Simulation summary

formula, space group, system, method, remark, result
TiAlH6, R-3, lattice fixed to that of CrAlH6, DFT (PBEsol), -, density of states within about 0.2 eV of the Fermi level 0.393 states/eV per atom; spin polarisation near the Fermi level 94.64 %; largest spin moment on one atom 0.599 μB
VNb3C2N2, P3m1, -, DFT (PBEsol), -, density of states within about 0.2 eV of the Fermi level 0.583 states/eV per atom; shear modulus (Hill average) 170.8 GPa; Young's modulus (Hill average) 432.4 GPa; elastic constant C11 537.9 GPa; elastic constant C12 200.1 GPa; elastic constant C13 130.5 GPa
ZrHf3C4, Pmmm, lattice fixed to that of ZrNb3C4, optB88-vdW, -, density of states within about 0.2 eV of the Fermi level 0.132 states/eV per atom
CoCu5, Cmmm, lattice fixed to that of PdCu5, DFT (PBEsol), -, density of states within about 0.2 eV of the Fermi level 0.861 states/eV per atom; spin polarisation near the Fermi level -65.33 %; largest spin moment on one atom 1.423 μB
Sc3Ni2Zn, P4/mmm, under biaxial strain of -2.4% in the (100) plane, HSE06 hybrid DFT, -, "density of states within about 0.2 eV of the Fermi level 0.489 states/eV per atom; energy relative to the unstrained cell 7.702 meV/atom; mean in-plane stress, positive in tension -3.546 GPa"
SnSbTe3, P21/m, lattice fixed to that of GeSbTe3, HSE06 hybrid DFT, doubtful, density of states within about 0.2 eV of the Fermi level 0.360 states/eV per atom
half-Heusler MgCuSb, -, lattice fixed to that of MgRhSb, DFT-LDA, -, density of states within about 0.2 eV of the Fermi level 0.144 states/eV per atom
HfRhPtAu, Pmmm, -, r²SCAN+SOC, -, density of states within about 0.2 eV of the Fermi level 0.077 states/eV per atom
Sr2ZnCd3Ga2Si2, C2, -, SG4, -, density of states within about 0.2 eV of the Fermi level 0.242 states/eV per atom
MnNi3Ga2, P-3m1, -, r²SCAN+rVV10, -, density of states within about 0.2 eV of the Fermi level 0.587 states/eV per atom; spin polarisation near the Fermi level -29.74 %; largest spin moment on one atom 3.772 μB
TiGeSi, P4/mmm, -, optB88-vdW, -, density of states within about 0.2 eV of the Fermi level 0.811 states/eV per atom
LaIrSb2, P4/nmm, -, BLYP, doubtful: it relaxed to a cell whose proportions differ from the given one's by over 8%, density of states within about 0.2 eV of the Fermi level 0.806 states/eV per atom
Nb2Cu, I4/mcm, -, AM05, -, density of states within about 0.2 eV of the Fermi level 0.883 states/eV per atom
MgAg2Cu, I4/mmm, "+2.4% equibiaxial strain in (110), other strain components zero", vdW-DF3-opt1, -, "density of states within about 0.2 eV of the Fermi level 0.300 states/eV per atom; mean Fermi velocity 12.14 10⁵ m/s; energy relative to the unstrained cell 10.16 meV/atom; mean in-plane stress, positive in tension 4.677 GPa"
RhAl3, C2/c, -, HSE06 hybrid DFT, -, density of states within about 0.2 eV of the Fermi level 0.238 states/eV per atom
AlRuPdIn, F-43m, -, HSE06 hybrid DFT, -, density of states within about 0.2 eV of the Fermi level 0.306 states/eV per atom; mean Fermi velocity 6.167 10⁵ m/s; shear modulus (Hill average) 57.95 GPa; Young's modulus (Hill average) 156.9 GPa; elastic constant C11 230.0 GPa; elastic constant C12 152.9 GPa
La2AgIn3, P3m1, at a pressure of 1.5 GPa, MS1, doubtful: the cell isn't fully relaxed, density of states within about 0.2 eV of the Fermi level 0.179 states/eV per atom
Ir3Au, R-3m, -1% biaxial strain in the (0001) plane, r2SCAN meta-GGA, -, "density of states within about 0.2 eV of the Fermi level 0.863 states/eV per atom; mean Fermi velocity 5.537 10⁵ m/s; energy relative to the unstrained cell 5.977 meV/atom; mean in-plane stress, positive in tension -6.652 GPa"
TiWGeSi3, C2, -, HSE06 hybrid DFT, -, density of states within about 0.2 eV of the Fermi level 0.224 states/eV per atom
SnFe3Ge2, P6/mmm, -0.5% uniaxial strain along [11-20], DFT-LDA, -, density of states within about 0.2 eV of the Fermi level 1.152 states/eV per atom; spin polarisation near the Fermi level -58.79 %; largest spin moment on one atom 1.276 μB
TiIrPt2, P4/mmm, -, HSE06 hybrid DFT, -, density of states within about 0.2 eV of the Fermi level 0.487 states/eV per atom; mean Fermi velocity 4.577 10⁵ m/s
InGa2AlN2As2, Pm, at 6 GPa, HISS, -, density of states within about 0.2 eV of the Fermi level 0.058 states/eV per atom
Sc3Se2S2, C2/m, under biaxial strain of +1% in the (001) plane, AM05, -, density of states within about 0.2 eV of the Fermi level 0.308 states/eV per atom
δ-Al3Ni2, -, -, HSE06 hybrid DFT, -, density of states within about 0.2 eV of the Fermi level 0.205 states/eV per atom
TaIr2Cu, P4/mmm, -, SCAN, -, density of states within about 0.2 eV of the Fermi level 0.209 states/eV per atom; mean Fermi velocity 5.266 10⁵ m/s
CuInSn, F-43m, -, r²SCAN+D3(BJ), -, density of states within about 0.2 eV of the Fermi level 0.341 states/eV per atom; mean Fermi velocity 11.84 10⁵ m/s
Nb2GaC MAX phase, P63/mmc, +1.5% biaxial strain in the (0001) plane, r²SCAN+D3(BJ)-ATM+SOC, -, "density of states within about 0.2 eV of the Fermi level 0.434 states/eV per atom; energy relative to the unstrained cell 5.724 meV/atom; mean in-plane stress, positive in tension 4.027 GPa"
Hf2GaC, P63/mmc, -, r2SCAN meta-GGA, -, density of states within about 0.2 eV of the Fermi level 0.274 states/eV per atom
MgHfPd, P4/nmm, -, optB88-vdW, -, density of states within about 0.2 eV of the Fermi level 0.542 states/eV per atom
LaCoAl6, P4/mmm, -, LAK, -, density of states within about 0.2 eV of the Fermi level 0.400 states/eV per atom
shandite-type Rh3In2S2, -, -, DFT (PBEsol), -, density of states within about 0.2 eV of the Fermi level 0.456 states/eV per atom
Al3NPSb, P3m1, -, MS1, doubtful, density of states within about 0.2 eV of the Fermi level 0.187 states/eV per atom